Simulation summary

Formula	Symmetry	Theory	Remark	Density [g cm⁻³]
LaCu₂AlSn intermetallic	P4/nmm	r²SCAN	-	6.84
Mn₈O₁₃F₃	Pm	r2SCAN+U	-	4.86
strontium yttrium copper selenide (SrYCuSe₃)	Cmcm	r²SCAN	elastically unstable	5.39
Pd₄Au₃Bi intermetallic	I4/mmm	r²SCAN	elastically unstable	14.8